Computed values

1. Rb2MgICl3 (Immm): DFT-r2SCAN density 2.989 g/cm^3, mean nearest-neighbour (NN) spacing 2.767 angstrom, a-axis lattice constant 5.050 angstrom, unit cell dimension b 5.728 angstrom, c 16.46 angstrom, average distance between each I atom and its closest neighbour 2.864 angstrom
2. AuCuIn4 (P4/mmm), (110) biaxial strain, ε = -0.5%: DFT-PBEsol lowest zone-center optical phonon frequency (negative if imaginary) 65.55 cm^-1
3. YCo2BSi (I4mm): DFT-PBEsol bulk resistivity at room temperature 12 μΩ cm
4. NiAu3 (P4/mmm): DFT-r2SCAN lowest zone-center optical phonon frequency (negative if imaginary) 68.86 cm^-1
5. wolframite-type ScTaO4 (P2/c): DFT (LDA) calculated energy band gap 4.0 eV
6. TiInSeS (R3m): SevenNet-0 (machine-learned potential) enthalpy of formation -1.0 eV/atom
7. Sr2AuBiO6 (C2/m), (010) biaxial strain, ε = +1.6%: DFT-PBEsol mean atomic volume 15 Å^3/atom
8. LaIr2B2N (I4/mmm): SevenNet-0 (machine-learned potential) mean atomic volume 13 Å^3/atom
9. Zn2SnGeP4 (I-4): DFT-r2SCAN calculated energy band gap 1.4 eV
10. K4SiCN4 (C2/m): SCAN0 calculated energy band gap 3.3 eV
11. AgScPbO4 (I-4): DFT-HSE06 mean atomic volume 19 Å^3/atom
12. MgCdZn2Se4 (R3m): DFT-r2SCAN effective mass of electrons 0.14 m_0